Simulation summary

r2SCAN gives orthorhombic MnIrAs (Pnma) a formation energy with respect to competing phases of 166 meV per atom.

r2SCAN predicts that tetragonal FeIrSbO₆ (P4̄2₁m) has a formation energy with respect to competing phases of 35 meV per atom.

r²SCAN+U predicts that FeVO3F (Cc) has a formation energy with respect to competing phases of 31 meV per atom.

r2SCAN predicts that tetragonal BaMnBiSb (I4/mmm) has a formation energy with respect to competing phases of -16 meV per atom and a N(EF) of 0.12 per eV per atom.

r²SCAN+U gives monoclinic SrCaFe₂O₅ (C2) a formation energy with respect to competing phases of 0 meV per atom.

r2SCAN predicts that Mg2ScRuO6 (P1) has a formation energy with respect to competing phases of 25 meV per atom.

r²SCAN+U gives triclinic MgV₃O₆ (P1) a formation energy with respect to competing phases of 27 meV per atom.

r²SCAN+rVV10 predicts that monoclinic KNaAl₂S₄ (P2₁) has a formation energy with respect to competing phases of 35 meV per atom.

r2SCAN gives triclinic PN₂H (P1) a formation energy with respect to competing phases of 76 meV per atom.

r²SCAN+rVV10 predicts that monoclinic Tl₂BiInO₄ (C2/c) has a formation energy with respect to competing phases of 34 meV per atom.

optB86b-vdW gives AlCl2F (Immm) a formation energy with respect to competing phases of 23 meV per atom.

r²SCAN+U gives orthorhombic Tl₇Mn₂F₁₁ (Amm2) a formation energy with respect to competing phases of 40 meV per atom.

r²SCAN+rVV10 predicts that tetragonal CaPdCl₄ (P4̄2₁m) has a formation energy with respect to competing phases of 86 meV per atom.

r²SCAN+U gives orthorhombic KNiF₄ (Cmcm) a formation energy with respect to competing phases of 85 meV per atom.

r2SCAN gives rhombohedral U₂TaC₃ (R3̄m) a formation energy with respect to competing phases of 4 meV per atom and a N(EF) of 0.86 per eV per atom.

r2SCAN predicts that monoclinic CaFeVO₅ (C2/c) has a formation energy with respect to competing phases of 30 meV per atom.